DFT results

formula & case & theory & remark & result \\
\hline
fluorine substituting for oxygen in amorphous indium zinc oxide with In:Zn = 2:1 & at an O site originally bonded to Zn at 1.87 Å, In at 2.04 Å, Zn at 2.05 Å, Fermi level at the conduction band minimum, against ½F2 and ½O2 & HSE06 & a learned potential made the glass; not checked against measurements; one site in one model & E^f (q = +1) -1.57 eV \\
Al-doped antipolar orthorhombic Pbca ZrO$_2$ with 6.25% Al on the cation sites and 1.56% charge-compensating O vacancies on the O sites & film constrained in plane to the (001) net of the polar phase, biaxially strained by -2%, own lowest-energy orientation, alloy modeled by one Zr$_{30}$Al$_2$O$_{63}$ SQS & r²SCAN+rVV10 & not checked against measurements & ΔE vs. polar Pca21 film -16.8 meV per formula unit \\